According to r2SCAN on r2SCAN+rVV10 geometries, an N atom (bonded to 2 H and C, and to Hf of the surface) of intact adsorbed tBuNH2 on amorphous HfO2 with 6.7 OH per nm² (coverage 0.84 per nm²) (remark: one small patch, and a learned potential made the glass) has a Bader charge of N (ground state) of -1.21 e, a Bader charge of N (with the core hole, counting its charge) of -1.25 e and an adsorbate's gain of Bader electrons with the core hole (which overstates the charge transfer) of 0.16. According to r2SCAN, the hafnium-magnesium pair (Hf_Si–Mg_Si) in beta-Si3N4 [P6_3/m, #176] (in the q = 0 charge state) has a Bader charge of N (one atom 3.2 Å from the defect's centre) of -2.31 e, a Bader charge of N (mean over 2 atoms 3.3 Å from the defect's centre, the lower in value of 2 sorts there) of -2.30 e, a Bader charge of N (one atom 3.3 Å from the defect's centre, the higher in value of 2 sorts there) of -2.13 e, a Bader charge of Si (one atom 3.4 Å from the defect's centre) of 3.06 e, a Bader charge of Si (mean over 2 atoms 4.0 Å from the defect's centre) of 3.09 e and a Bader charge of Si (mean over 2 atoms 4.4 Å from the defect's centre) of 3.08 e. At the r2SCAN on r2SCAN+rVV10 geometries level, a surface N atom (bonded to 3 Ga, and to C of the adsorbate; 0.1 Å above the adsorbate-free surface's top heavy atom) beside reacted hexafluoroacetylacetone (enol) (split into C5HF6O2 (on Ga and N) and H (on N)) on clean (10-10) surface of GaN (surface coverage 1.01 nm⁻²) (remark: other products may be lower) shows a Bader charge of N (ground state) of -1.38 e and a Bader charge of N (with the core hole, counting its charge) of -1.23 e. According to r2SCAN on r2SCAN+rVV10 geometries, an N atom (in a molecule with no bond to the surface; bonded to 2 H and C; accepting an H bond from O, donating an H bond to O) of intact adsorbed BuNH2 on α-Al2O3 (0001) (hydroxylated, bridging OH: 15.3 nm⁻²) (surface coverage 0.73 nm⁻²) has a Bader charge of N (ground state) of -1.20 e, a Bader charge of N (with the core hole, counting its charge) of -1.19 e and an adsorbate's gain of Bader electrons with the core hole (which overstates the charge transfer) of 0.10. At the r2SCAN on r2SCAN+rVV10 geometries level, a surface N atom (bonded to 3 Al, and to B of the adsorbate; level with the adsorbate-free surface's top heavy atom) beside reacted B2H6 (rearranged) on clean (10-10) surface of AlN (surface coverage 1.08 nm⁻²) (remark: other products may be lower) shows a Bader charge of N (ground state) of -2.36 e and a Bader charge of N (with the core hole, counting its charge) of -1.75 e.